First-principles data

DFT (PBEsol) predicts that Cu2Fe2TeS3 (space group C2) has a largest atomic moment of 2.51 μB, a magnetisation of 0.00 T, a size of the spin polarisation at Fermi level of 0.0 % and a lead of parallel spins over the best other order of -137 meV per magnetic atom. r2SCAN meta-GGA gives Ce3Ga2B12 (space group I4/mmm) a density of 5.48 g/cm³, an energy above competing phases of 91 meV/atom, a cohesive energy of 5.93 eV/atom and a states at Fermi level of 0.41 per eV per atom.